Computed values

Compound	Symmetry	Case	Functional	Result
FeTa2S6	Cm	at 300 K	r2SCAN+rVV10	median group speed of heat-carrying modes in the direction of poorest heat conduction 1.4 km s⁻¹; median relaxation time of heat-carrying phonons along the lowest-κ direction 110 ps
SrCuScSe₂S	Cmcm	at 300 K	r2SCAN	median group velocity v_g of the heat carriers in the direction of maximum thermal conductivity 1.8 km s⁻¹; median relaxation time τ of the heat carriers in the direction of maximum thermal conductivity 7.0 ps